Calculated properties

When Ga-site Ti at the 30° As-core Shockley partial in GaAs in F4̄3m, #216 (Burgers vector 1/6⟨112⟩, line along ⟨110⟩, glide plane (111), core structure: glide set, with its core atoms paired along the line, one defect per 16.0 Å of line) is calculated with r2SCAN meta-GGA, the nearest-neighbour distance of Ti in the bulk, charge state 0 is 2.51 Å, the q_Löwdin(Ti), bulk, defect charge 0 is 0.92 e, the local magnetic moment of Ti in the bulk host, charge state 0 (Hirshfeld partitioning) is 0.88 μ_B and the relaxation volume in the bulk, charge state 0 is 5.9 Å3.